Relaxed structures from a DFT study of these cases:
- an O vacancy with added Se near the interface of amorphous SiO2 on amorphous InGaZnO4
- an O vacancy near the interface of amorphous SiO2 on amorphous InGaZnO4

They can include metastable forms and reference structures, such as a clean host or a free molecule. Learned potentials proposed many of the starting structures, and made any amorphous part.

A periodic cell (Ga20In20O149SeSi35Zn20, charge +4), relaxed in r2SCAN:
245
Lattice="11 0 0 0 11 0 0 0 26.3236" pbc="T T T"
Si 9.357 10.042 0.128
O 7.689 10.046 0.239
O 6.743 1.879 0.347
O 4.649 10.27 0.315
Zn 8.794 2.079 0.375
O 9.934 0.521 0.541
Zn 0.528 5.748 0.474
O 1.656 7.397 0.532
O 4.643 3.65 0.642
Ga 6.262 0.154 0.727
O 1.964 2.391 0.671
O 1.907 10.283 0.724
In 5.455 5.783 0.95
O 9.625 5.952 1.017
O 6.761 7.439 1.126
O 10.065 9.002 1.157
In 0.832 0.834 1.585
O 9.185 3.158 1.948
Zn 2.976 3.61 1.915
In 8.725 7.526 1.925
Ga 1.013 8.671 1.862
O 1.167 4.728 2.131
O 6.176 10.989 2.532
Zn 4.599 9.588 2.587
Ga 10.745 3.678 2.746
O 4.417 5.546 2.717
O 2.716 8.598 2.817
O 0.009 7.478 3.068
O 0.641 10.288 3.122
Zn 8.032 2.401 3.195
O 3.585 0.093 3.35
O 0.503 2.066 3.251
O 6.31 2.97 3.636
O 3.505 2.961 3.66
Zn 3.753 7.165 3.667
O 8.263 8.632 3.659
Zn 0.944 5.931 3.766
Ga 5.542 4.626 3.857
O 7.064 5.736 3.918
Zn 7.457 10.353 3.887
In 5.095 1.317 3.983
O 5.206 8.425 4.149
Ga 2.265 10.071 4.063
O 8.611 0.936 4.298
O 10.404 4.538 4.4
In 10.701 0.718 4.694
Zn 6.879 7.55 4.799
In 10.071 8.257 4.77
O 2.486 6.28 4.894
Ga 2.65 2.304 5.123
O 6.262 0.053 5.328
In 8.489 5.074 5.258
O 1.781 0.717 5.413
O 4.907 4.785 5.602
O 2.677 9.164 5.632
O 10.734 9.904 5.762
O 8.694 7.081 5.877
Zn 5.037 9.476 5.875
O 4.314 1.948 6.016
O 0.293 7.08 6.129
Zn 10.953 3.658 6.22
Ga 3.183 5.108 6.182
O 1.959 3.651 6.315
In 7.874 1.256 6.423
O 10.098 1.898 6.38
O 7.335 3.556 6.378
Ga 2 7.656 6.466
Ga 5.452 3.358 6.716
O 6.184 8.042 6.781
O 9.586 4.797 7.108
In 2.044 10.539 7.238
O 8.232 10.327 7.336
O 3.237 6.516 7.4
Ga 10.126 6.597 7.472
Zn 10.066 10.142 7.526
O 4.258 10.147 7.591
O 6.139 1.806 7.749
Ga 4.533 0.937 7.798
Ga 7.513 8.725 7.848
Zn 5.264 6.718 7.928
O 4.116 3.974 7.972
O 1.633 8.632 8.148
Ga 8.106 4.002 8.192
O 2.769 1.324 8.285
Zn 10.396 1.753 8.413
Ga 2.439 3.13 8.427
O 6.825 5.542 8.429
O 0.381 0.055 8.484
O 8.47 2.147 8.543
O 8.91 7.609 8.559
O 0.611 3.263 8.789
O 0.478 6.138 8.796
In 2.357 7.029 9.423
O 4.495 7.637 9.548
Ga 6.779 1.621 9.578
O 6.89 9.135 9.577
Ga 10.867 4.676 9.736
O 9.027 4.76 9.68
Ga 8.014 6.352 9.694
O 5.017 0.736 9.765
In 4.78 9.654 9.815
Zn 4.841 4.176 9.877
Zn 0.837 9.64 9.954
O 6.521 3.351 10.231
O 3.084 3.13 10.277
O 2.713 10.111 10.561
In 2.963 1.14 10.745
O 3.648 5.629 10.653
O 10.203 10.439 10.774
In 8.221 9.895 10.957
O 7.522 0.863 11.109
O 1.363 8.014 11.092
O 6.671 6.374 11.157
O 0.666 4.955 11.418
O 9.092 6.778 11.38
Ga 4.839 6.928 11.393
O 9.678 2.624 11.479
Zn 2.554 4.354 11.679
Ga 10.475 0.985 11.802
O 1.232 1.562 12.019
In 7.63 2.875 12.024
O 4.778 8.797 11.962
In 0.208 6.876 12.406
Se 7.916 5.937 12.454
O 3.668 0.603 12.66
Zn 10.742 3.764 12.65
In 2.711 9.176 12.651
O 5.65 2.631 12.931
O 7.554 9.388 12.858
O 4.578 6.457 13.189
O 9.846 0.079 13.362
Si 4.886 1.274 13.504
O 10.307 8.424 13.548
O 2.949 4.491 13.566
O 10.038 5.486 13.622
O 2.04 7.127 13.561
Ga 5.703 9.18 13.607
Zn 7.871 0.274 13.728
O 5.954 0.097 13.805
O 1.276 10.25 13.814
O 8.259 2.174 14.001
Si 3.211 6.091 13.968
Zn 8.452 8.084 13.996
In 1.843 1.443 14.091
Si 10.717 9.898 14.106
O 10.934 2.666 14.178
O 3.997 9.251 14.528
In 4.877 3.877 14.587
O 4.047 1.952 14.733
O 6.572 7.934 14.75
O 6.431 5.152 14.835
Si 9.525 2.536 14.993
Si 9.697 5.429 15.236
O 8.532 6.563 15.485
O 9.136 3.982 15.621
O 3.559 5.896 15.578
Si 6.846 6.527 15.552
O 10.164 9.92 15.634
O 1.638 1.683 16.062
O 0.011 5.772 16.075
Si 4.03 9.604 16.141
O 9.7 1.469 16.174
O 5.318 10.539 16.365
O 7.823 10.774 16.504
O 2.722 10.379 16.654
Si 9.433 10.959 16.661
O 4.437 3.847 16.827
O 4.292 8.294 17.026
Si 3.495 5.205 17.07
O 6.428 6.704 17.086
Si 2.333 0.863 17.237
Si 6.446 0.199 17.278
O 6.195 1.818 17.263
O 1.998 4.821 17.485
Si 0.514 5.492 17.59
Si 4.88 2.582 17.85
O 3.656 1.561 17.892
Si 5.205 7.338 17.946
O 4.208 6.074 18.217
O 9.929 10.686 18.152
O 0.596 6.947 18.274
O 10.515 4.52 18.396
O 1.32 0.729 18.477
O 6.442 10.644 18.796
Si 10.851 0.634 19.108
O 10.047 2.035 19.179
O 5.837 8.091 19.232
O 5.256 3.238 19.267
O 2.58 8.054 19.607
Si 10.303 3.54 19.675
Si 1.125 7.355 19.737
Si 5.865 9.6 19.895
O 4.319 9.916 20.25
O 3.099 4.085 20.432
O 0.136 8.399 20.467
O 0.026 0.017 20.577
O 0.636 3.493 20.578
Si 4.682 3.912 20.619
O 9.067 4.063 20.601
O 1.257 6.021 20.63
Si 3.297 8.82 20.846
O 5.297 5.397 20.853
Si 1.715 4.553 21.092
Si 0.557 9.706 21.343
O 6.664 9.711 21.29
O 2.151 9.628 21.644
O 4.035 7.674 21.75
O 4.979 2.991 21.913
Si 4.987 6.408 22.082
Si 8.802 3.948 22.19
O 7.53 3.021 22.515
O 6.418 6.973 22.543
O 1.853 4.605 22.704
O 6.058 0.827 22.84
O 8.862 8.042 22.846
O 10.867 9.718 22.785
Si 6.75 10.367 22.789
Si 6.088 2.426 22.939
O 10.164 3.417 22.89
O 8.54 5.399 22.91
O 8.343 10.609 23.057
Si 7.864 6.841 23.204
O 4.317 5.494 23.274
Si 9.424 9.466 23.397
Si 2.891 4.98 23.87
O 6.109 9.456 23.957
O 5.718 2.879 24.474
Si 10.569 3.396 24.451
O 0.71 2.269 24.71
O 2.371 6.264 24.735
O 2.958 3.626 24.799
O 7.67 6.854 24.835
O 9.673 9.466 24.996
O 10.898 4.854 25.131
O 2.922 9.011 25.084
O 2.969 0.84 25.164
O 9.114 3.114 25.179
Si 2.202 2.294 25.369
In 6.299 8.359 25.618
In 8.732 5.202 25.658
Si 2.832 7.491 25.69
Si 3.111 10.397 25.937
Si 5.908 3.186 26.045
O 4.399 7.202 26.134
O 6.853 4.513 26.291

A periodic cell (Ga20In20O149SeSi35Zn20, charge +6), relaxed in r2SCAN:
245
Lattice="11 0 0 0 11 0 0 0 26.3236" pbc="T T T"
Si 9.349 10.043 0.119
O 7.681 10.036 0.236
O 4.63 10.269 0.338
O 6.739 1.877 0.358
Zn 8.787 2.083 0.36
O 9.918 0.523 0.541
Zn 0.535 5.749 0.453
O 1.667 7.393 0.536
O 4.64 3.65 0.649
Ga 6.256 0.149 0.714
O 1.947 2.386 0.663
O 1.891 10.275 0.731
In 5.444 5.778 0.936
O 9.634 5.951 1.013
O 6.752 7.434 1.123
O 10.063 9.006 1.15
In 0.81 0.838 1.574
Ga 1.021 8.684 1.835
O 9.193 3.166 1.935
Zn 2.973 3.589 1.898
In 8.717 7.53 1.899
O 1.175 4.727 2.122
O 6.162 10.989 2.527
Zn 4.585 9.61 2.556
Ga 10.75 3.684 2.738
O 4.428 5.562 2.724
O 2.737 8.62 2.815
O 0.036 7.493 3.055
O 0.635 10.292 3.135
O 0.502 2.071 3.249
Zn 8.034 2.421 3.175
O 3.591 0.1 3.369
O 8.269 8.644 3.644
O 3.504 2.951 3.655
O 6.325 2.988 3.668
Zn 0.969 5.941 3.726
Zn 3.773 7.182 3.65
Ga 5.555 4.648 3.86
O 7.07 5.759 3.929
Zn 7.46 10.365 3.865
In 5.108 1.332 3.979
Ga 2.257 10.082 4.063
O 5.225 8.443 4.16
O 8.603 0.956 4.295
O 10.412 4.542 4.402
In 10.697 0.732 4.688
In 10.09 8.279 4.737
Zn 6.908 7.572 4.798
O 2.492 6.31 4.882
Ga 2.655 2.306 5.127
In 8.504 5.081 5.248
O 6.269 0.053 5.324
O 1.776 0.725 5.424
O 4.905 4.798 5.606
O 2.693 9.186 5.635
O 10.689 9.927 5.777
O 8.705 7.098 5.854
Zn 5.03 9.492 5.869
O 4.322 1.959 6.022
O 0.304 7.11 6.109
Zn 10.958 3.671 6.204
Ga 3.175 5.125 6.152
O 1.97 3.661 6.325
In 7.879 1.286 6.403
O 10.094 1.913 6.387
O 7.347 3.59 6.395
Ga 2.013 7.671 6.453
Ga 5.46 3.378 6.719
O 6.201 8.069 6.793
O 9.601 4.825 7.125
In 2.04 10.555 7.247
O 3.241 6.519 7.393
Ga 10.148 6.629 7.449
O 8.203 10.411 7.446
Zn 10.048 10.175 7.54
O 4.282 10.153 7.589
O 6.16 1.814 7.737
Ga 4.543 0.95 7.785
Zn 5.247 6.73 7.904
Ga 7.511 8.778 7.87
O 4.145 3.967 8.004
O 1.639 8.648 8.145
Ga 8.136 4.038 8.199
O 2.775 1.331 8.29
Zn 10.408 1.776 8.411
Ga 2.45 3.144 8.426
O 6.807 5.551 8.444
O 0.376 0.069 8.509
O 8.936 7.649 8.527
O 8.492 2.209 8.574
O 0.619 3.287 8.806
O 0.486 6.175 8.789
In 2.36 7.045 9.415
Ga 6.81 1.624 9.537
O 4.494 7.643 9.549
Ga 7.995 6.421 9.611
O 5.029 0.737 9.746
Ga 10.88 4.719 9.721
O 9.028 4.851 9.726
O 6.928 9.018 9.655
In 4.815 9.659 9.812
Zn 4.847 4.137 9.903
Zn 0.844 9.631 9.956
O 3.082 3.124 10.293
O 6.527 3.319 10.309
O 2.73 10.097 10.548
In 2.965 1.129 10.722
O 3.639 5.624 10.653
O 10.214 10.399 10.81
O 7.501 0.771 11.046
O 1.388 8.013 11.116
In 8.241 9.832 11.051
O 6.675 6.386 11.161
O 0.655 4.965 11.426
Ga 4.781 6.94 11.385
O 9.052 6.924 11.42
O 9.621 2.588 11.52
Zn 2.547 4.347 11.687
Ga 10.478 0.963 11.805
O 1.231 1.547 12.013
O 4.824 8.797 11.961
In 7.574 2.646 12.066
Se 7.889 6.163 12.425
In 0.296 6.869 12.476
O 3.666 0.532 12.64
Zn 10.699 3.766 12.624
In 2.751 9.229 12.652
O 5.63 2.572 12.974
O 7.626 9.351 12.998
O 4.625 6.469 13.185
O 9.862 0.08 13.386
Si 4.857 1.207 13.513
O 2.989 4.497 13.567
O 10.019 5.49 13.6
O 2.098 7.136 13.591
O 10.342 8.412 13.556
Ga 5.727 9.13 13.624
O 5.953 0.057 13.804
O 1.299 10.261 13.865
Zn 7.877 0.206 13.955
Si 3.267 6.091 13.98
In 1.822 1.455 14.09
O 8.252 2.12 14.06
Si 10.741 9.892 14.096
O 10.943 2.677 14.163
Zn 8.564 8.28 14.401
O 4.019 9.216 14.534
In 4.863 3.823 14.624
O 3.987 1.899 14.719
O 6.443 5.095 14.814
O 6.594 7.876 14.775
Si 9.551 2.513 14.998
Si 9.714 5.401 15.222
O 8.535 6.527 15.481
O 9.153 3.957 15.62
O 3.618 5.879 15.584
Si 6.841 6.452 15.566
O 10.042 9.829 15.596
O 9.788 1.416 16.146
O 1.66 1.681 16.081
O 0.021 5.767 16.054
Si 4.041 9.575 16.148
O 5.317 10.532 16.356
O 7.808 10.815 16.432
O 2.729 10.355 16.649
Si 9.424 10.937 16.657
O 4.428 3.817 16.835
O 4.33 8.271 17.03
Si 3.502 5.194 17.08
O 6.434 6.637 17.096
Si 6.434 0.197 17.275
Si 2.348 0.83 17.252
O 6.184 1.811 17.27
O 1.999 4.819 17.462
Si 0.515 5.486 17.581
O 3.657 1.533 17.916
Si 4.874 2.569 17.88
Si 5.224 7.305 17.962
O 9.902 10.655 18.144
O 4.214 6.053 18.232
O 0.588 6.942 18.26
O 1.29 0.688 18.449
O 10.515 4.503 18.37
O 6.481 10.607 18.771
Si 10.826 0.618 19.103
O 10.039 2.024 19.145
O 5.875 8.064 19.23
O 5.253 3.23 19.284
O 2.576 8.035 19.595
Si 10.298 3.53 19.658
Si 1.116 7.344 19.73
Si 5.881 9.578 19.884
O 4.327 9.893 20.202
O 3.092 4.09 20.423
O 0.134 8.398 20.455
O 0.02 0.01 20.568
O 0.632 3.476 20.558
Si 4.673 3.914 20.634
O 9.06 4.045 20.58
O 1.234 6.007 20.615
Si 3.299 8.813 20.825
O 5.296 5.397 20.859
Si 1.702 4.543 21.086
Si 0.56 9.699 21.335
O 6.662 9.711 21.285
O 2.157 9.637 21.616
O 4.035 7.678 21.74
O 4.957 2.993 21.927
Si 4.981 6.41 22.086
Si 8.791 3.946 22.171
O 7.516 3.027 22.506
O 6.407 6.982 22.557
O 1.841 4.597 22.697
O 6.053 0.829 22.832
O 8.858 8.046 22.836
O 10.869 9.719 22.776
Si 6.751 10.376 22.781
Si 6.079 2.429 22.94
O 10.154 3.413 22.872
O 8.538 5.402 22.879
O 8.345 10.613 23.048
Si 7.866 6.84 23.191
O 4.303 5.498 23.274
Si 9.425 9.465 23.388
Si 2.88 4.973 23.864
O 6.114 9.468 23.957
Si 10.564 3.389 24.43
O 5.716 2.871 24.48
O 0.701 2.263 24.698
O 2.356 6.254 24.738
O 2.95 3.62 24.797
O 7.681 6.848 24.826
O 9.668 9.473 24.987
O 10.89 4.848 25.12
O 2.914 9.009 25.084
O 2.957 0.832 25.167
O 9.109 3.116 25.166
Si 2.191 2.288 25.359
In 6.303 8.34 25.602
In 8.729 5.198 25.656
Si 2.832 7.485 25.679
Si 3.097 10.392 25.938
Si 5.905 3.183 26.048
O 4.402 7.198 26.115
O 6.853 4.507 26.297

A periodic cell (Ga20In20O149SeSi35Zn20, charge +5, net moment 1 μB), relaxed in HSE06:
245
Lattice="11 0 0 0 11 0 0 0 26.3236" pbc="T T T"
Si 9.318 10.041 0.103
O 7.656 10.037 0.234
O 6.705 1.875 0.331
Zn 8.757 2.081 0.317
O 4.576 10.335 0.34
Zn 0.518 5.774 0.443
O 9.891 0.523 0.496
O 1.677 7.405 0.537
O 1.907 2.368 0.639
O 4.609 3.654 0.632
Ga 6.222 0.146 0.696
O 1.858 10.283 0.71
In 5.416 5.782 0.928
O 9.622 5.972 1.042
O 6.788 7.394 1.048
O 10.041 9.024 1.141
In 0.762 0.828 1.545
Ga 1.04 8.699 1.844
O 9.17 3.166 1.898
Zn 2.943 3.538 1.892
In 8.712 7.561 1.891
O 1.148 4.719 2.105
O 6.164 0.01 2.514
Zn 4.582 9.64 2.596
Ga 10.718 3.686 2.714
O 4.461 5.596 2.729
O 2.738 8.641 2.816
O 0.046 7.513 3.052
O 0.648 10.311 3.113
O 0.453 2.062 3.201
Zn 8.016 2.426 3.151
O 3.603 0.116 3.444
O 6.307 2.998 3.649
O 8.265 8.638 3.638
O 3.489 2.965 3.662
Zn 0.974 5.944 3.692
Zn 3.773 7.206 3.668
Zn 7.477 10.385 3.841
Ga 5.551 4.657 3.868
In 5.118 1.345 3.985
O 7.069 5.748 3.959
Ga 2.252 10.091 4.064
O 5.219 8.459 4.179
O 8.611 0.98 4.275
O 10.388 4.53 4.385
In 10.693 0.748 4.668
In 10.083 8.259 4.73
Zn 6.898 7.571 4.792
O 2.478 6.314 4.875
Ga 2.671 2.302 5.137
O 6.302 0.092 5.319
In 8.506 5.085 5.253
O 1.745 0.757 5.442
O 4.889 4.794 5.611
O 2.623 9.207 5.647
O 10.619 9.941 5.71
O 8.735 7.079 5.859
Zn 5.09 9.524 5.875
O 4.332 1.967 6.028
Ga 3.159 5.136 6.137
O 0.305 7.142 6.131
Zn 10.96 3.667 6.18
O 1.975 3.668 6.321
In 7.878 1.288 6.389
O 10.079 1.916 6.377
O 7.346 3.589 6.386
Ga 2.006 7.687 6.473
Ga 5.459 3.388 6.726
O 6.225 8.087 6.824
O 9.609 4.821 7.12
In 2.057 10.572 7.252
O 3.233 6.521 7.389
Ga 10.128 6.635 7.435
Zn 10.056 10.2 7.485
O 8.206 10.435 7.464
O 4.279 10.174 7.582
O 6.164 1.827 7.742
Ga 4.549 0.962 7.795
Zn 5.251 6.751 7.9
Ga 7.515 8.809 7.902
O 4.148 3.958 8.018
Ga 8.15 4.036 8.18
O 1.664 8.665 8.167
O 2.783 1.339 8.297
Zn 10.418 1.791 8.398
Ga 2.461 3.144 8.441
O 6.803 5.524 8.442
O 0.376 0.07 8.482
O 8.913 7.638 8.534
O 8.493 2.223 8.576
O 0.634 3.302 8.816
O 0.483 6.197 8.79
In 2.361 7.061 9.418
Ga 6.818 1.637 9.533
Ga 7.992 6.396 9.597
O 4.494 7.663 9.552
O 5.035 0.74 9.744
Ga 10.89 4.74 9.715
O 9.04 4.849 9.713
O 6.93 9.068 9.673
In 4.813 9.674 9.811
Zn 4.856 4.135 9.905
Zn 0.853 9.644 9.956
O 3.088 3.121 10.31
O 6.528 3.308 10.347
O 3.654 5.641 10.647
O 2.737 10.117 10.564
In 2.993 1.138 10.753
O 10.222 10.416 10.821
O 7.505 0.775 11.036
O 1.412 8.011 11.132
In 8.252 9.854 11.063
O 6.694 6.399 11.153
O 0.66 4.972 11.429
O 9.062 6.916 11.435
Ga 4.795 6.956 11.378
O 9.632 2.575 11.548
Zn 2.558 4.373 11.683
Ga 10.51 0.965 11.828
O 4.831 8.805 11.966
O 1.263 1.534 12.06
In 7.585 2.614 12.068
Se 7.9 6.16 12.399
In 0.322 6.873 12.491
O 3.717 0.512 12.63
Zn 10.7 3.772 12.635
In 2.771 9.24 12.655
O 5.66 2.561 13.005
O 7.648 9.364 13.004
O 4.645 6.489 13.178
O 9.892 0.08 13.396
Si 4.872 1.201 13.527
O 3.034 4.513 13.562
O 10.039 5.49 13.602
O 2.122 7.133 13.594
O 10.361 8.409 13.562
Ga 5.747 9.133 13.625
O 5.967 0.057 13.836
O 1.315 10.244 13.877
Zn 7.892 0.207 13.967
Si 3.299 6.103 13.979
In 1.817 1.447 14.137
O 8.27 2.117 14.054
Si 10.757 9.886 14.098
O 10.951 2.682 14.181
Zn 8.586 8.311 14.447
O 4.045 9.215 14.54
In 4.872 3.816 14.622
O 3.975 1.905 14.699
O 6.429 5.104 14.825
O 6.619 7.879 14.772
Si 9.557 2.509 15.002
Si 9.723 5.393 15.215
O 8.547 6.519 15.467
O 9.154 3.954 15.613
O 3.636 5.889 15.582
Si 6.857 6.457 15.559
O 10.013 9.821 15.583
O 9.762 1.407 16.146
O 1.614 1.599 16.108
O 0.023 5.755 16.057
Si 4.067 9.565 16.152
O 5.328 10.534 16.378
O 7.811 10.806 16.49
O 2.751 10.318 16.662
Si 9.427 10.93 16.668
O 4.422 3.815 16.829
O 4.371 8.261 17.025
Si 3.523 5.207 17.075
O 6.48 6.647 17.097
Si 6.432 0.2 17.308
Si 2.345 0.787 17.264
O 6.18 1.812 17.295
O 2.017 4.862 17.465
Si 0.516 5.484 17.581
O 3.652 1.525 17.897
Si 4.857 2.565 17.878
Si 5.266 7.303 17.958
O 9.955 10.62 18.127
O 4.257 6.051 18.22
O 0.539 6.936 18.268
O 10.544 4.471 18.36
O 1.358 0.593 18.513
O 6.461 10.617 18.803
Si 10.874 0.568 19.105
O 10.107 1.982 19.094
O 5.898 8.066 19.231
O 5.215 3.233 19.282
Si 10.319 3.481 19.63
O 2.534 8.014 19.593
Si 1.075 7.331 19.735
Si 5.866 9.572 19.899
O 4.303 9.857 20.19
O 9.043 3.945 20.515
O 3.077 4.104 20.452
O 0.103 8.379 20.475
O 0.627 3.456 20.566
Si 4.655 3.91 20.64
O 1.192 5.988 20.606
O 10.981 10.981 20.585
Si 3.268 8.79 20.813
O 5.294 5.383 20.87
Si 1.676 4.539 21.095
Si 0.538 9.679 21.35
O 6.627 9.717 21.302
O 2.136 9.617 21.61
O 4.001 7.653 21.723
O 4.946 2.974 21.917
Si 8.768 3.939 22.106
Si 4.955 6.4 22.084
O 7.497 3.036 22.492
O 6.359 6.994 22.582
O 1.8 4.618 22.703
O 8.51 5.44 22.665
O 8.813 8.063 22.804
O 10.862 9.689 22.797
Si 6.747 10.382 22.794
O 6.051 0.835 22.852
Si 6.069 2.433 22.938
O 10.119 3.454 22.855
O 8.343 10.623 23.025
Si 7.854 6.822 23.125
O 4.267 5.486 23.259
Si 9.4 9.462 23.375
Si 2.848 4.979 23.864
O 6.125 9.489 23.983
Si 10.519 3.436 24.412
O 5.7 2.895 24.468
O 0.65 2.302 24.681
O 2.352 6.262 24.744
O 2.911 3.62 24.785
O 7.709 6.778 24.762
O 9.613 9.445 24.977
O 2.889 0.832 25.128
O 9.069 3.153 25.146
O 10.843 4.882 25.113
O 2.907 9.018 25.082
Si 2.139 2.292 25.335
In 6.353 8.289 25.545
In 8.707 5.196 25.722
Si 2.834 7.497 25.678
Si 3.068 10.409 25.926
Si 5.875 3.188 26.041
O 4.407 7.205 26.097
O 6.818 4.508 26.309

A periodic cell (Ga20In20O149SeSi35Zn20, charge +4), relaxed in HSE06:
245
Lattice="11 0 0 0 11 0 0 0 26.3236" pbc="T T T"
Si 9.338 10.048 0.095
O 7.672 10.048 0.204
O 4.607 10.318 0.306
O 6.711 1.882 0.354
Zn 8.767 2.085 0.351
O 9.906 0.526 0.513
Zn 0.509 5.765 0.465
O 1.66 7.405 0.541
O 1.927 2.367 0.647
O 4.617 3.663 0.646
Ga 6.236 0.147 0.704
O 1.886 10.284 0.714
In 5.424 5.791 0.954
O 9.609 5.974 1.032
O 6.769 7.422 1.077
O 10.041 9.017 1.132
In 0.788 0.821 1.554
O 9.161 3.159 1.932
Zn 2.949 3.548 1.906
In 8.712 7.562 1.896
Ga 1.034 8.686 1.867
O 1.14 4.71 2.116
O 6.172 10.976 2.514
Zn 4.598 9.597 2.614
Ga 10.716 3.671 2.736
O 4.448 5.569 2.739
O 2.73 8.611 2.825
O 0.028 7.498 3.066
O 0.657 10.293 3.103
O 0.453 2.045 3.21
Zn 8.019 2.398 3.186
O 3.608 0.08 3.421
O 6.297 2.962 3.641
O 8.262 8.614 3.648
O 3.491 2.931 3.656
Zn 0.948 5.925 3.724
Zn 3.751 7.175 3.692
Ga 5.538 4.617 3.876
Zn 7.471 10.355 3.863
In 5.112 1.31 3.995
O 7.058 5.709 3.965
Ga 2.256 10.072 4.075
O 5.209 8.424 4.173
O 8.608 0.942 4.293
O 10.38 4.53 4.39
In 10.694 0.718 4.674
Zn 6.882 7.534 4.798
In 10.068 8.228 4.761
O 2.462 6.284 4.895
Ga 2.667 2.282 5.137
O 6.287 0.052 5.324
In 8.486 5.064 5.281
O 1.763 0.715 5.417
O 4.876 4.751 5.612
O 2.633 9.165 5.651
O 10.675 9.906 5.71
O 8.706 7.067 5.873
Zn 5.075 9.485 5.889
O 4.323 1.925 6.025
Zn 10.956 3.654 6.194
Ga 3.154 5.1 6.161
O 0.285 7.12 6.172
O 1.961 3.64 6.293
In 7.88 1.238 6.423
O 10.098 1.894 6.356
O 7.319 3.544 6.398
Ga 1.997 7.656 6.498
Ga 5.441 3.337 6.73
O 6.195 8.032 6.793
O 9.588 4.787 7.108
In 2.056 10.54 7.241
O 3.224 6.487 7.402
O 8.234 10.326 7.372
Ga 10.118 6.583 7.483
Zn 10.077 10.126 7.494
O 4.262 10.136 7.603
Ga 4.536 0.919 7.832
O 6.144 1.764 7.757
Zn 5.267 6.713 7.936
Ga 7.515 8.719 7.858
O 4.121 3.929 8.001
Ga 8.101 3.981 8.202
O 1.681 8.639 8.195
O 2.778 1.3 8.295
Zn 10.423 1.749 8.371
O 6.828 5.529 8.444
O 0.388 0.035 8.463
O 8.486 2.131 8.518
Ga 2.459 3.095 8.471
O 8.9 7.588 8.563
O 0.632 3.259 8.786
O 0.482 6.138 8.811
In 2.365 7.002 9.431
Ga 6.807 1.592 9.56
O 4.48 7.622 9.559
O 6.866 9.111 9.575
O 9.046 4.747 9.668
Ga 10.883 4.666 9.729
Ga 8.02 6.325 9.695
O 5.017 0.706 9.8
In 4.763 9.631 9.831
Zn 4.853 4.129 9.894
Zn 0.876 9.64 9.976
O 6.555 3.324 10.195
O 3.091 3.097 10.312
O 3.667 5.605 10.661
O 2.742 10.118 10.699
O 10.173 10.382 10.725
In 3.01 1.135 10.85
In 8.203 9.85 10.934
O 7.568 0.832 11.071
O 1.393 7.971 11.119
O 6.687 6.367 11.175
O 0.675 4.922 11.423
O 9.1 6.734 11.382
Ga 4.848 6.901 11.4
O 9.633 2.606 11.482
Ga 10.405 0.942 11.723
Zn 2.582 4.343 11.711
O 1.154 1.484 11.93
In 7.609 2.842 12.011
O 4.765 8.764 11.967
In 0.208 6.829 12.404
Se 7.923 5.927 12.451
Zn 10.694 3.748 12.633
In 2.691 9.033 12.697
O 7.565 9.348 12.831
O 3.569 0.978 12.887
O 5.673 2.705 12.873
O 4.57 6.466 13.203
O 9.848 0.039 13.318
O 10.313 8.384 13.522
O 5.943 0.086 13.61
Si 4.981 1.386 13.605
O 3.011 4.453 13.595
O 10.032 5.465 13.63
O 2.036 7.059 13.586
Ga 5.715 9.173 13.58
Zn 7.868 0.243 13.687
O 1.263 10.193 13.799
In 1.708 1.369 13.986
O 8.251 2.133 14.008
Si 3.231 6.045 13.995
Zn 8.46 8.051 13.976
Si 10.698 9.858 14.074
O 10.911 2.64 14.152
O 4.022 9.27 14.515
In 4.976 3.919 14.669
O 6.479 5.217 14.847
O 6.601 7.967 14.766
O 4.605 1.977 15.038
Si 9.515 2.509 14.985
Si 9.7 5.41 15.245
O 8.565 6.57 15.51
O 9.136 3.958 15.61
O 3.585 5.882 15.6
Si 6.883 6.575 15.582
O 10.133 9.892 15.596
O 1.918 1.816 15.895
O 9.767 1.436 16.148
O 0.016 5.739 16.081
Si 4.075 9.649 16.123
O 5.376 10.568 16.337
O 7.845 10.797 16.546
O 2.767 10.44 16.602
Si 9.452 10.939 16.651
O 4.479 3.897 16.92
O 4.321 8.349 17.027
Si 2.423 0.951 17.135
Si 3.511 5.227 17.111
O 6.446 6.748 17.106
Si 6.465 0.222 17.309
O 6.259 1.836 17.375
O 2.01 4.857 17.513
Si 0.513 5.491 17.601
O 3.703 1.579 17.915
Si 4.924 2.604 17.892
Si 5.215 7.382 17.952
O 9.987 10.661 18.126
O 4.207 6.138 18.23
O 1.294 0.87 18.268
O 0.555 6.948 18.283
O 10.524 4.503 18.395
O 6.419 10.632 18.809
Si 10.91 0.657 19.028
O 10.054 2.017 19.166
O 5.259 3.234 19.33
O 5.835 8.104 19.255
O 2.539 8.054 19.622
Si 10.3 3.52 19.666
Si 1.083 7.359 19.745
Si 5.838 9.609 19.916
O 4.287 9.9 20.266
O 0.207 0.035 20.471
O 3.086 4.125 20.45
O 0.104 8.412 20.473
O 0.623 3.495 20.585
O 9.04 4.016 20.565
O 1.209 6.026 20.634
Si 4.662 3.918 20.656
O 5.305 5.389 20.894
Si 3.275 8.797 20.861
Si 1.689 4.567 21.098
Si 0.568 9.724 21.317
O 6.626 9.739 21.312
O 2.137 9.577 21.694
O 4.017 7.652 21.751
O 4.924 2.998 21.955
Si 4.976 6.405 22.105
Si 8.765 3.955 22.151
O 7.485 3.053 22.51
O 6.389 6.998 22.585
O 1.827 4.629 22.708
O 10.804 9.821 22.714
O 8.528 5.438 22.784
O 8.84 8.079 22.825
Si 6.709 10.389 22.808
O 6.023 0.848 22.867
O 10.116 3.435 22.878
Si 6.056 2.445 22.957
O 8.296 10.637 23.076
Si 7.87 6.852 23.166
O 4.293 5.5 23.293
Si 9.396 9.505 23.369
Si 2.867 4.983 23.876
O 6.075 9.48 23.978
Si 10.525 3.429 24.434
O 5.706 2.899 24.492
O 0.662 2.3 24.696
O 2.923 3.62 24.791
O 2.356 6.259 24.756
O 7.706 6.833 24.8
O 9.677 9.489 24.963
O 2.905 0.833 25.129
O 10.85 4.88 25.121
O 2.906 9.011 25.084
O 9.078 3.149 25.172
Si 2.155 2.291 25.345
In 6.315 8.321 25.574
In 8.707 5.208 25.701
Si 2.826 7.496 25.692
Si 3.085 10.406 25.923
Si 5.885 3.196 26.062
O 4.395 7.206 26.125
O 6.824 4.523 26.316
